Simulation summary

Q: What does HSE06 give for interstitial Ga near the interface of a-SiO2 on a-InGaZnO4 (interface model 2) (0.9 Å deep in a-InGaZnO4 from interface 2, 5 O bonded in charge state +3, 3 O + 1 Si bonded in charge state +1) (remark: one site in one model; a metastable level; includes a wider rearrangement of the stack; not converged with the cell's size; its depth differs with its charge; this method missed its lab check; includes rebonding)?
A: The configuration coordinate displacement ΔQ for the +2/+1 transition is 31.2 amu^½ Å.

Q: What does r2SCAN on HSE06 geometries give for Pt_Ga in gallium nitride (charge -1, spin 1, about C3v symmetry, nucleus: N with 4 Ga at 1.93 to 1.96 Å, 4.96 Å from the atom with the most spin, mean of 6 alike)?
A: The CQ(¹⁴N) is -0.14 MHz and the net unpaired spin inside the atomic Voronoi polyhedron is 0.011 electrons.

Q: What does r2SCAN on r2SCAN+rVV10 geometries give for a free-standing (0001) film of 6 cation layers cut from wurtzite (P63mc) AlN (2×2 cell, with 2 × (NH2⁻ added on the positive face and H⁺ added on the negative face) per 33 Å² cell) (remark: not checked against measurements; unsure, as the film's gap is nearly or fully closed in r2SCAN+rVV10; includes the effect of the field from its faces' net charge; the bare film is only metastable)?
A: The reaction energy relative to the bare film per pair of charges added to the surfaces, with uptake of NH3 (negative if favorable) is -5.225 eV.

Q: What does PBEsol on rescaled r2SCAN geometries give for a freestanding 0.66-nm-thick (110)-oriented thin film of Al3Os2 (I4/mmm) (3-atomic-layer-thick film) (remark: this method missed its lab check on elements' work functions)?
A: The workfunction ϕ is 4.87 eV.

Task: estimate the r2SCAN+rVV10//rev-vdW-DF2 result for NO adsorbed on the (111) face of rhodium already covered with 1.9 cyclopentadienyl ligands per square nanometer (supercell area of 1.57 nm²) (remark: the same calculation in rev-vdW-DF2 missed its lab check on clean surfaces; the slab's lower magnetic state isn't used).
Answer: energy of adsorption (negative = exothermic) -2.87 eV

Q: What does r2SCAN with HSE06 band edges give for Fe_Zn in Zn4SeS3 (P-43m) (ordered alloy) (remark: less sure for a partly filled d or f shell; the host's gap may be too narrow; this method missed its lab check)?
A: The transition level ε(0/+) measured from the VBM is 0.99 eV, the transition level ε(0/+) measured down from the CBM is 2.05 eV, the transition level ε(-/0) measured from the VBM is 2.71 eV and the transition level ε(-/0) measured down from the CBM is 0.33 eV.

Q: What does HSE06 ΔSCF on r2SCAN+rVV10 geometries give for a C atom (in C6H14O2Ti; bonded to 3 H and C; 2.4 Å above the adsorbate-free surface's top heavy atom; one of 2 alike) of the adsorbed product of the step O-H* + O-Ti(OiPr)3* → (O)2Ti(OiPr)2* + iPrOH (earlier: Ti(OiPr)4 binds at O-H and loses OiPr as iPrOH) on hydroxylated (-111) surface of monoclinic HfO2 with 2.3 terminal and 2.3 bridging OH groups per nm² (adsorption density 0.76 nm⁻²) (remark: not checked against measurements; the product may have lower forms)?
A: The core-level C 1s binding-energy shift (relative to C bonded to 3 H and C in gaseous Ti(OiPr)4) is -0.74 eV.

Q: What does r2SCAN give for an O atom (neighbours Zn at 1.94 Å (which has 3 O), Zn at 1.97 Å (3 O), Zn at 2.01 Å (4 O), Zn at 2.06 Å (4 O); 3.24 Å from the defect) at an O vacancy (charge 0; the missing O was bonded to 2 In and 2 Zn; nearest metals In at 1.3 Å, Zn at 2.1 Å, In at 2.4 Å, Zn at 3.1 Å and Zn at 3.1 Å) in amorphous In-Ga-Zn oxide (In:Ga:Zn = 2:1:3) (remark: such values missed their lab check; a learned potential made the glass)?
A: The ¹⁷O QCC (C_Q) is -3.02 MHz and the asymmetry parameter η of the electric field gradient tensor is 0.31.

Task: estimate the ωB97M-V/SMD//B3LYP-D4 result for the Ge-O bond-breaking step in wet etching of SiGe (modeled by the GeH(SiH3)2-OH cluster) by liquid water (model with 3 extra explicit waters, reacting associatively in pure water) (remark: this method missed its lab check; the change with temperature is unreliable).
Answer: Gibbs free energy of activation ΔG‡ at 80 °C for the greatest climb from the reactants or any previously reached minimum 112.1 kJ/mol, log10 of the Eyring rate constant per bond (s⁻¹) in pure water at 80 °C -3.7, Gibbs free energy of activation ΔG‡ at 160 °C for the greatest climb from the reactants or any previously reached minimum 124.9 kJ/mol and log10 of the Eyring rate constant per bond (s⁻¹) in pure water at 160 °C -2.1

Task: estimate the PBEsol result for the band of the C-C stretch of CH2 bonded to C and Si (mixed with the rock of CH3 bonded to C; C-C stretch of CH3 bonded to C; the lower in wavenumber of 2 such; one mode per cell) at the reacting site after the step N-H* + Si(nPr)Cl3 → N-Si(nPr)Cl2* + HCl on β-Si3N4(0001) functionalized with NH2 at 6.0/nm² and NH at 6.0/nm² (1.5 nm² surface cell) (remark: such values missed their lab check in r2SCAN+rVV10; the product may have lower forms).
Answer: vibrational frequency in the harmonic approximation 889 cm^-1

Q: What does HSE06 on r2SCAN geometries give for an O atom (bonded to 2 In, 1 Ga and 1 Zn; 3.24 Å from the defect) at an O vacancy holding one H (charge -1; as H on metal; the missing O was bonded to 1 In and 2 Ga; nearest metals Ga at 1.7 Å, Ga at 1.8 Å, In at 2.4 Å, Zn at 2.8 Å and Zn at 3.2 Å) in amorphous form of InGaZnO4 (remark: such values missed their lab check; a learned potential made the glass; metals trap two of the electrons, and in HSE06 such forms are almost never as stable as charge +1)?
A: The ¹⁷O QCC (C_Q) is -1.77 MHz.

Q: What does PW6B95-D3(BJ)//ωB97X-D3(BJ) give for the reaction of MoO(OH)Cl3 with H2O to form MoO(OH)2Cl2 and HCl in the gas phase (remark: the same calculation in ωB97M-V missed its lab check on transition metals' reaction enthalpies)?
A: The enthalpy change from reactants to products at 298 K is -1.3 kJ/mol.

Task: estimate the r2SCAN result for Zr migration by the vacancy mechanism in Ta2AlC (P63/mmc) (starting from Zr on Al's site and a vacancy of Al, whose lowest pair has Zr moved to Ta's site) (remark: this method missed its lab check; diffusion in real samples may be far faster).
Answer: equilibrium-vacancy diffusion activation energy with μ_Al set to bulk Al 4.12 eV

Q: What does RPBE//rev-vdW-DF2 give for cyclo[CH(SiH)CHCHCHCH] adsorbed on a Mo/Si-terminated tetragonal MoSi2(110) slab (remark: the same calculation in rev-vdW-DF2 missed its lab check)?
A: The ΔEf (vs. SiH4(g), CH4(g), H2(g)) is 6.24 eV.

Task: estimate the LDA result for zb-GaN:Li,Si with Li on 2.08% and Si on 4.17% of cation sites (fully relaxed, single Ga45Si2LiN48 SQS) (remark: not checked against measurements).
Answer: a 4.444 Å

Q: What does DD-r2SCAN give for N_O in rhombohedral lanthanum aluminate (spin magnetic moments of 1 and 2 μB in charge states +2 and +1, respectively, metastable in charge state +1) (remark: one charge is never the lowest (negative U); from an extrapolated curve; such values missed their lab check)?
A: The Franck–Condon shift dFC in charge state +1, from the geometry of charge state +2 is 1.31 eV and the S (q = +1, from the q = +2 geometry) is 50.

Q: What does ωB97X-D3(BJ) give for the product complex of the gas-phase protolysis Ir(cod)Cp + N2H4 → Ir(NH2NH)(cod) + CpH (singlet; cod: 1,5-cyclooctadiene)?
A: The separation of the hydrogen and carbon atoms between which the reaction forms a bond is 1.10 Å and the Mayer bond order of the H–C bond formed in the reaction is 0.92.

Task: estimate the RPBE//rev-vdW-DF2 result for C* on Al/Co-terminated CoAl(110) bearing 14.3 Al* per nm² (supercell area of 0.91 nm²) (remark: the same calculation in rev-vdW-DF2 missed its lab check on clean surfaces; the surface itself rearranges).
Answer: formation energy referenced to gas-phase CH4 and H2 1.93 eV and ΔE_ads relative to the clean surface (positive = weaker adsorption) -0.02 eV

Q: What does RPBE on r2SCAN geometries give for lanthanum diffusion by exchange with a vacancy in tantalum disilicide (P6222) (occupying the Si lattice site, associated with a missing Si atom) (remark: the same calculation in r2SCAN missed its lab check)?
A: The Ea for diffusion at constant cv is 0.05 eV.

Q: What does r2SCAN+rVV10 give for SiH(NMe2)3 adsorbed on fluorinated rutile SnO2(110), with 4.7 terminal F and 4.7 bridging F per nm² (molecular adsorbate, areal density 0.78 nm⁻²) (remark: the gap nearly closes, so it's sensitive to the cell and method; at best metastable, as a reacted form is lower in r2SCAN+rVV10)?
A: The Bader charge on the adsorbate (net, positive for electron loss) is 0.91 e, the vacuum level shift upon adsorption is -3.48 eV and the unsigned net spin moment of the adsorbate by Hirshfeld population analysis is 0.88 Bohr magnetons.

Task: estimate the ωB97X-D3(BJ) result for the activated complex through which WH2Br3 and SiH4 exchange ligands in the gas phase to form WH3Br2 and SiH3Br (doublet-state reaction).
Answer: W···Br separation in the bond undergoing cleavage 2.62 Å, W-Br Mayer bond order (breaking bond) 0.53, Si···H separation in the bond undergoing cleavage 1.90 Å, Si-H Mayer bond order (breaking bond) 0.24, r_W–H (forming bond) 1.73 Å and Mayer's bond order for the nascent tungsten-hydrogen bond 0.64

Task: estimate the HSE06-D3(BJ)//r2SCAN+rVV10 result for the reaction Al* + 3 F* + 2 CH3COOH(g) → AlF(CH3COO)2(g) + 2 HF(g) at the added Al atom (originally bonded to 5 F) on α-AlF3(01-12) with one added AlF3 unit (1.92 nm² cell) (remark: r2SCAN+rVV10 missed its lab check on which materials etch).
Answer: ΔE_overall per atom removed 2.75 eV

Task: estimate the r2SCAN+rVV10 result for the band of the skeletal bend at CH bonded to two C and Ru (mixed with the bend of CH bonded to two C and Ru; skeletal bend at Ru bonded to five C and two O; the higher in wavenumber of 2 such; one mode per cell) at the reacting site before the step O-Ru(C5H5)* + HCOOH → O-Ru(O2CH)* + CpH (earlier: RuCp2 binds at O-H and loses Cp as CpH) on α-cristobalite SiO2(101) with 4.9 single silanols per nm² (1.6 nm² cell).
Answer: band composition (share of the assigned motion) 50 %

Task: estimate the PBE0-D3(BJ)/SMD//B3LYP-D4 result for the aqueous etch step in which H2O cleaves the Si-Si bond of Si(OH)3-Si(SiH3)2GeH3 (cluster model of SiGe) (model with 3 extra explicit waters, reacting associatively in pure water) (remark: this method missed its lab check; the change with temperature is unreliable).
Answer: log10 of the Eyring rate constant per bond (s⁻¹) in pure water at 80 °C 1.1 and log10 of the Eyring rate constant per bond (s⁻¹) in pure water at 160 °C 1.9